Calculated properties

Task: estimate the LAK result for rhombohedral Mg₂CdZn₅Te₈ in R3m.
Answer: hole mass (harmonic mean over directions) 0.425 m_e

Task: estimate the PBEsol result for cubic MnPd₂Li in Fm3̄m.
Answer: density of states within about 0.2 eV of the Fermi level 0.295 states/eV per atom, mean Fermi velocity 6.371 10⁵ m/s, spin polarisation near the Fermi level -4.63 % and largest spin moment on one atom 3.787 μB

Task: estimate the CHGNet 0.3.0 (machine-learned potential) result for Ti4H5 in P-42m (+3% biaxial strain in the (001) plane).
Answer: energy relative to the unstrained cell 0.621 meV/atom and mean in-plane stress, positive in tension 0.474 GPa

Q: What does r2SCAN give for cubic TlF (thallium fluoride) in Fm3̄m (remark: without LO-TO splitting)?
A: The highest zone-center phonon frequency is 63 cm⁻¹.